[r²SCAN with a full core hole] non-crystalline InGaZnO₄, O atom (of a hydroxyl; neighbours Zn at 2.08 Å (which has 4 O), Ga at 2.13 Å (5 O), In at 2.18 Å (5 O); H at 0.974 Å; 0.97 Å from the defect) at interstitial H (charge +1; as a hydroxyl; nearest metals Zn at 2.5 Å, Ga at 2.5 Å, In at 2.6 Å, In at 3.4 Å and In at 3.4 Å), 1 eV broadening, energy scale calibrated to ZnO's measured peak (remark: such values missed their lab check; a learned potential made the glass): O K-edge onset energy (σ = 0.25 Mb) = 533.74 eV, intensity-weighted mean energy of the O K-edge absorption (528–548 eV) = 539.31 eV, O K-edge NEXAFS peak position (1st of 2) = 536.2 eV, O K-edge photoabsorption peak location (no. 2 of 2) = 539.2 eV
[DFT (PBEsol)] monoclinic (P21/c) HfO2 with Al on 12.5% of the cation sites and compensating vacancies on 3.12% of the O sites, stress-free, one quasi-random Hf28Al4O62 cell (remark: not checked against measurements): computed band gap (counting any defect levels) = 3.87 eV
[r²SCAN+rVV10] Hf₀.₅Zr₀.₅O₂:Gd (12.5 cat%) in the monoclinic P21/c phase with compensating V_O on 3.12% of sites, clamped to the polar phase's (001) plane at 0% biaxial strain, in its own lowest orientation, one quasi-random Hf14Zr14Gd4O62 cell (remark: not checked against measurements): average clamped static dielectric constant = 18.2, ε⊥ at constant strain (long axis ∥ film normal, twofold axis in the film plane) = 15.9, average ion-clamped dielectric constant ε∞ = 4.63, lowest principal static dielectric constant at constant strain = 15.6, intermediate principal static dielectric constant at constant strain = 19.2, maximum principal static dielectric constant, strain-clamped = 19.9
[r²SCAN+rVV10] polar o-phase (Pca21) HfO₂ (110) film with 8 layers of metal ions and vacuum on both sides, polar axis c, 1×2 cell, bare (remark: not checked against measurements): mean bond length in cation plane 1 from each surface, averaged over both sides = 2.061 Å, mean bond length in cation plane 2 from each surface, averaged over both sides = 2.126 Å, mean bond length in cation plane 3 from each surface, averaged over both sides = 2.126 Å, mean bond length in cation plane 4 from each surface, averaged over both sides = 2.131 Å
[r2SCAN meta-GGA] wurtzite GaN alloyed with In at 25% of the cation sites, stress-free, one quasi-random Ga36In12N48 cell (remark: not checked against measurements): electromechanical coupling coefficient k_t² = 2.2 %
[rev-vdW-DF2//r²SCAN+rVV10] amorphous SiO2 with 4.1 OH per nm², reaction O-H* + Ru(EtCp)2 → O-Ru(EtCp)* + EtCpH (Ru(EtCp)2 = bis(ethylcyclopentadienyl)ruthenium) at a full inhibitor layer of methanesulfonic acid (bound by MeSO3H + OH* → CH3SO3* + H2O; 3.4 per nm²), 1.45 nm² cell (remark: not checked against measurements; one patch of a glass that a learned potential made; the slab has a lower form): overall reaction energy, separated reactants to separated products = 1.77 eV
[r2SCAN meta-GGA] isolated Ca atom dissolved in a-SiOₓ of composition x = 1.5, charge +1, Fermi level at mid-gap, mean over cells' lowest sites (remark: not checked against measurements; the glass is a bond-switching model; the glass settled further in some cells): E_sol vs. bulk Ca = -0.44 eV, solution energy (atomic Ca reference) = -2.54 eV
[B2GP-PLYP-D3(BJ)//ωB97X-D3(BJ)] gas-phase dissociative ionization e⁻ + BMe2(OH) → BMe(OH)⁺ + CH3 + 2 e⁻ (remark: not checked against measurements): thermochemical threshold at 0 K = 10.46 eV
[LAK on r²SCAN geometries] amorphous In-Ga-Zn oxide (In:Ga:Zn = 4:1:1), Ga atom (neighbours O at 1.85, 1.86, 1.93 and 2.24 Å; H at 1.69 Å; nearest metal In at 3.08 Å; 1.69 Å from the defect) at an O vacancy holding one H (charge +1; as H on metal; the missing O was bonded to 2 In and 2 Ga; nearest metals Ga at 1.8 Å, Ga at 2.0 Å, In at 2.3 Å, In at 2.4 Å and Ga at 3.4 Å) (remark: such values missed their lab check; a learned potential made the glass): ⁷¹Ga C_Q = -21.8 MHz, quadrupolar asymmetry parameter ηQ = 0.42
[r²SCAN-D4/SMD//B3LYP-D4] aqueous-phase Ge–Ge cleavage reaction of Ge(GeH₃)₂(OH)-GeH₃ (a cluster model for Ge) with F⁻, 3 further explicit waters, etchant at 1 mol/L, direct path with no adduct (remark: this method missed its lab check; the change with temperature is unreliable; ωB97M-V's barriers for Ge and SiGe are far above those from measured etch rates): log10 of the pseudo-first-order Eyring rate constant per bond in s⁻¹ at 80 °C and 1 mol/L etchant = -5.7
[ωB97M-V//ωB97X-D3(BJ)] gas-phase dissociation Rh(iPr-amd)(CO)2 → Rh(CO)2 + iPr-amd, iPr-amd: N,N'-diisopropylacetamidinato (remark: not checked against measurements): energy required to break the bond at T = 0 K = 3.95 eV
[HSE06 hybrid DFT] F on O's site in amorphous In-Ga-Zn oxide (In:Ga:Zn = 3:1:2), at an O site originally bonded to In at 2.08 Å, In at 2.16 Å, In at 2.20 Å, In at 2.28 Å, Fermi level at the conduction band minimum, against ½F2 and ½O2 (remark: a learned potential made the glass; not checked against measurements; one site in one model): formation energy of the defect in the +1 charge state = -0.55 eV, formation energy of the defect in the -1 charge state = 0.68 eV
[r²SCAN+rVV10] W(110) with a terrace Cl coverage of 5.3 nm⁻², etch step *WO2 + *Cl → WO2Cl(g) (the W is an adatom, and takes Cl from the terrace), 1.13 nm² cell (remark: the open-shell product is less sure): zero-point energy correction to the reaction energy, products separated = -0.03 eV
[B2GP-PLYP-D3(BJ)//ωB97X-D3(BJ)] gas-phase ion-pair process e⁻ + Ir(OH)₂ → Ir(OH)⁺ + OH⁻ + e⁻ (remark: not checked against measurements; a ground state's spin is unsure): thermochemical threshold at 0 K = 10.90 eV
[ωB97M-V//PBE0-D3(BJ)] gaseous Mn(iPrCp)2 (remark: a ground state's spin is unsure): multiplicity of the most stable spin state = 2
[HSE06-D3(BJ)//r²SCAN+rVV10] one-OH-one-H-per-dimer Si(100)-(2×1) with all OH on the same side of the row, etch step (*Si)2(*SiH)Si(OH) + HCl(g) → (*Si)2SiCl(OH) + *SiH2 (HCl breaking the Si-Si dimer bond), 1.18 nm² cell (remark: not checked against measurements): initial-state adsorption energy E_ads (negative values indicate binding) = -0.52 eV, energy of the product relative to the separated reactants = -0.92 eV, ΔE_rxn (separated reactants → product, most favourable site found) = -1.00 eV
[G0W0 from r²SCAN + r²SCAN relaxation energies] InAl₇N₈ (space group Cm, #8), As_Al center, an ordered alloy, on the 2a site with 4 N neighbours at a mean 1.91 Å (remark: the host's gap may be too narrow; not converged with the cell's size; not checked against measurements): (2+/0) defect level above the top of the valence band = 3.01 eV
[r2SCAN meta-GGA] TiSi₂ (space group Fddd, #70), Rh_Ti center (remark: not checked against measurements): defect formation energy of dissolved Rh, chemical potentials fixed by bulk Rh and bulk Ti = 0.64 eV
[HISS] an O vacancy with added 2 H near the interface of amorphous Al2O3 on amorphous InGa3Zn2O8, 1.2 Å into the amorphous Al2O3 from interface 1 (remark: one site in one model; shallow levels aren't counted; the passivant doesn't stay bonded at the defect; includes a wider rearrangement of the stack; its depth differs with its charge): stable charge state at the VBM of amorphous InGa₃Zn₂O₈ = 4 e, q at EF = E_CBM of amorphous InGa₃Zn₂O₈ = 2 e
[HSE06 on r²SCAN geometries] a-InGaZnO (In:Ga:Zn = 1:3:2), Zn atom (bonded to 4 O; 3.79 Å from the defect) at an O vacancy (charge 0; the missing O was bonded to 3 In and 1 Ga; nearest metals Ga at 1.7 Å, In at 2.2 Å, In at 2.5 Å, In at 2.6 Å and Zn at 3.1 Å) (remark: such values missed their lab check; a learned potential made the glass): ⁶⁷Zn C_Q = 18.6 MHz
[LAK on r²SCAN geometries] a-InGaZnO (In:Ga:Zn = 2:2:1), In atom (bonded to 6 O; to 5 O without the defect; 2.77 Å from the defect) at interstitial H (charge +1; as a hydroxyl; nearest metals Zn at 2.5 Å, Zn at 2.7 Å, Ga at 2.8 Å, In at 2.8 Å and In at 2.9 Å) (remark: such values missed their lab check, which had only other elements; a learned potential made the glass): ¹¹⁵In C_Q = 274 MHz
[rev-vdW-DF2] Ir(CH2CHCH)(CO)3 adsorbed on Ir(111) (remark: some starts fell apart, so it may be short-lived): adsorbate net charge from Bader charge analysis = -0.19 e, work function change upon adsorption at one adsorbate per 1.61 nm² = -0.32 eV, ω_max of the adsorbate (harmonic) = 3143 1/cm
[r2SCAN meta-GGA] F-43m SiGe host with carbon incorporated at 3.7% of the germanium lattice positions (8.7×10²⁰ cm⁻³), ordered alloy, periodic array of neutral dopants, at the undoped r2SCAN lattice, no spin-orbit coupling (remark: not checked against measurements): doping-induced valence band edge shift (aligned at the host cores) = -0.013 eV, valence-band-edge spectral weight after doping = 96 %, carbon character of the valence band edge = 1.1 %, doping-induced conduction band edge shift (aligned at the host cores) = -0.062 eV, spectral weight PKm(k) of the conduction band edge state = 83 %, C contribution to the conduction band minimum = 4.4 %
[LAK on r²SCAN geometries] amorphous Ga-Zn-O with Ga:Zn = 2:1, Ga atom (neighbours O at 1.85, 1.90, 1.94, 1.97 and 2.08 Å; nearest metal Ga at 2.91 Å; 5.39 Å from the defect) at an O vacancy (charge +1; the missing O was bonded to 2 Ga and 2 Zn; nearest metals Ga at 2.2 Å, Ga at 2.3 Å, Zn at 2.4 Å, Zn at 2.6 Å and Ga at 3.5 Å) (remark: not checked against measurements; a learned potential made the glass; the isotropic part lacks core polarization; this form is never the stable one in HSE06): Ga-69 isotropic HFCC = 42.1 MHz, principal value of A(⁶⁹Ga) with the smallest magnitude = 40.5 MHz, principal ⁶⁹Ga HFCC (middle in magnitude) = 40.8 MHz, principal ⁶⁹Ga HFCC (largest in magnitude) = 44.9 MHz